Computed values

HSE06 hybrid DFT predicts that an As-on-Al substitution (As_{Al}) in YAG (Y3Al5O12) in Ia-3d, no. 230 (on the 16a site with 6 O neighbours at a mean 1.92 Å) has a nearest-neighbour As–O distance, charge state +2 of 1.83 Å, an off-center distance of the As dopant, charge state +2 of 0.00 Å, a nearest-neighbour As–O distance, charge state 0 of 2.08 Å and an off-center distance of the As dopant, charge state 0 of 0.01 Å. r2SCAN meta-GGA gives a Cu-on-Si substitution (Cu_{Si}) in 3C-SiC (neutral, 3 unpaired electrons) a distance of the copper atom from its nominal lattice position of 0.00 Å.